## tetragonal diindium trisulfide
r²SCAN results
dominant Raman mode frequency: 306 cm^-1
area fraction of the most intense Raman line in per cent: 19
scattering efficiency per unit path length and solid angle of the strongest Raman peak: 470 ×10⁻⁹ per cm per sr
summed Raman efficiency ΣS_i (all peaks): 2500 ×10⁻⁹ per cm per sr
directionally averaged high-frequency permittivity: 6.34
experiment: electronic permittivity = 6.5 (β, 300 K, n-type)

## calcium-ferrite-type CaGa₂O₄
r²SCAN results
dominant Raman mode frequency: 636 cm^-1
area fraction of the most intense Raman line in per cent: 25
scattering efficiency per unit path length and solid angle of the strongest Raman peak: 21 ×10⁻⁹ per cm per sr
summed Raman efficiency ΣS_i (all peaks): 83 ×10⁻⁹ per cm per sr
directionally averaged high-frequency permittivity: 3.96

## CuPt-ordered Ga₂AsP
r²SCAN results
dominant Raman mode frequency: 273 cm^-1
area fraction of the most intense Raman line in per cent: 35
scattering efficiency per unit path length and solid angle of the strongest Raman peak: 700 ×10⁻⁹ per cm per sr
summed Raman efficiency ΣS_i (all peaks): 2000 ×10⁻⁹ per cm per sr
directionally averaged high-frequency permittivity: 10.33

## monoclinic silver indium tungsten oxide [P2/c, #13]
r²SCAN results
dominant Raman mode frequency: 947 cm^-1
area fraction of the most intense Raman line in per cent: 42
scattering efficiency per unit path length and solid angle of the strongest Raman peak: 2400 ×10⁻⁹ per cm per sr
summed Raman efficiency ΣS_i (all peaks): 5700 ×10⁻⁹ per cm per sr
directionally averaged high-frequency permittivity: 4.98

## monoclinic K₃VO₂(SO₄)₂ [P2₁, #4]
r²SCAN results
dominant Raman mode frequency: 977 cm^-1
area fraction of the most intense Raman line in per cent: 10
scattering efficiency per unit path length and solid angle of the strongest Raman peak: 28 ×10⁻⁹ per cm per sr
summed Raman efficiency ΣS_i (all peaks): 290 ×10⁻⁹ per cm per sr
directionally averaged high-frequency permittivity: 2.34

## monoclinic Ag₂TeS₃ [Cc, #9]
r²SCAN results
dominant Raman mode frequency: 353 cm^-1
area fraction of the most intense Raman line in per cent: 39
scattering efficiency per unit path length and solid angle of the strongest Raman peak: 15000 ×10⁻⁹ per cm per sr
summed Raman efficiency ΣS_i (all peaks): 39000 ×10⁻⁹ per cm per sr
directionally averaged high-frequency permittivity: 7.87

## Ba3In2O5F2 [I4/mmm]
r²SCAN results
dominant Raman mode frequency: 121 cm^-1
area fraction of the most intense Raman line in per cent: 44
scattering efficiency per unit path length and solid angle of the strongest Raman peak: 81 ×10⁻⁹ per cm per sr
summed Raman efficiency ΣS_i (all peaks): 180 ×10⁻⁹ per cm per sr
directionally averaged high-frequency permittivity: 3.59

## cubic Li-Pd-Al compound LiPdAl₂ [Fm3̄m, #225]
r²SCAN results
dominant Raman mode frequency: 270 cm^-1